{"formula": "uncovered (111) face of copper", "case": "surface Cu atom (bonded to H and 9 Cu, and to B of the adsorbate; 0.1 Å above the adsorbate-free surface's top heavy atom; one of 3 alike) beside intact adsorbed BH3, θ = 1.14 nm⁻²", "xc": "r2SCAN+rVV10", "Cu-H bond distance [Å]": 1.86, "lower end of the Cu–Cu bond-length range [Å]": 2.50, "Cu-Cu bond length (max) [Å]": 2.59, "d(Cu–B_ads) [Å]": 2.11}